Q: What does PBEsol on HSE06 geometries give for the Al_Mg–Ti_Mg center in MgO (magnesium oxide) (charge +1, spin 1, about C2v symmetry, nucleus: Mg with 6 O at 2.09 to 2.30 Å, 2.98 Å from the atom with the most spin, mean of 2 alike)?
A: The CQ(²⁵Mg) is 5.52 MHz and the spin-up minus spin-down electron count in the atom's Voronoi cell is 0.016 electrons.